HSE06 predicts that an O vacancy near the interface of monoclinic HfO2(001) on amorphous SiO2 (6.2 Å into the amorphous SiO2 from interface 2, at a site bonded to 2 Si) (remark: one site in one model; a metastable level; includes a wider rearrangement of the stack; this method missed its lab check) has an ε(+1/0) − E_VBM (monoclinic HfO2) of 2.16 eV, a (+1/0) trap depth below the conduction band of monoclinic HfO2 (EC − ET) of 3.52 eV, a +1/0 CTL referenced to the VBM of amorphous SiO2 of 2.76 eV and a thermodynamic transition level (+1/0), energy below the conduction band minimum of amorphous SiO2 of 4.71 eV.